Formula	Space group	System	Theory	Remark	Surface energy [J/m²]
MgScZr	I4mm	(110) slab, 11.3 Å slab	PET-OMat-S (machine-learned potential)	-	1.19
Sc5GaN6	C2/m	(010) slab, 14.1 Å slab	r²SCAN	-	2.83
Sc4TiN4	I4/m	(100) slab, 7.0 Å slab	GGA-PBEsol	-	1.97
SrHOBr	P63mc	(11-20) slab, 4.1 Å slab	SevenNet-0 (machine-learned potential)	-	0.35
AuAlS2	C2/c	(001) slab, 5.8 Å slab	r2SCAN+SOC	-	0.30
TmIn3	Pm-3m	(111) slab, 5.3 Å slab	r²SCAN	doubtful: the cell isn't fully relaxed	0.75
PdSnS	Pca21	(010) slab, 12.2 Å slab	PET-MAD-S 1.6 (machine-learned potential)	-	0.87
CaZnO2	Pnma	(001) slab, 16.0 Å slab	r2SCAN+D3(BJ)-ATM	-	1.55
magnesium carbodiimide (MgCN2)	P63/mmc	(11-20) slab, 4.9 Å slab	PET-OMAD-S (machine-learned potential)	-	0.83
Mg2ScCu	I4/mmm	(100) surface, 11.1 Å film	vdW-DF3-opt2	doubtful: it includes the strain energy of another functional's geometry	1.14
Y5Au4Al	P4/mmm	(101) surface, 3.5 Å film	r²SCAN	-	1.36
HfCo6Zn5	Cmmm	(010) slab, 18.2 Å slab	r²SCAN	doubtful: it includes the strain energy of another functional's geometry	2.04
BaAu2Sn	R-3m	(10-10) slab, 8.2 Å slab	MACE-MPA-0 (machine-learned potential)	-	0.52
TiCu4	Pnma	(100) surface, 6.7 Å film	GGA-PBEsol	-	2.01
Ti3TaNb2Ru6	P-3m1	(10-10) slab, 7.6 Å slab	GGA-PBEsol	-	2.67
WNi3Zn2	P4/mmm	(101) surface, 10.3 Å film	r²SCAN	-	2.41
Ba2Ag	P-3m1	(10-10) slab, 8.2 Å slab	r²SCAN	-	0.42
LaCN2F	P21/m	(110) slab, 12.6 Å slab	HSE06	-	0.48
Hf4VN4	I4/m	(110) slab, 4.9 Å slab	GGA-PBEsol	-	3.01
CoMoAs2	P63/mmc	(10-10) slab, 8.9 Å slab	MACE-MPA-0 (machine-learned potential)	-	1.33
Ti4Ru	R-3m	(10-10) slab, 8.9 Å slab	GGA-PBEsol	-	2.45
InSnBr3	R-3	(10-10) slab, 8.9 Å slab	r²SCAN	doubtful: it includes the strain energy of another functional's geometry	0.06
La2NiPtO6	P21/c	(010) surface, 11.3 Å film	r2SCAN+rVV10	doubtful: it includes the strain energy of another functional's geometry	1.73
GdRu2B2	Fddd	(010) surface, 4.4 Å film	HSE06	doubtful: it includes the strain energy of another functional's geometry	2.06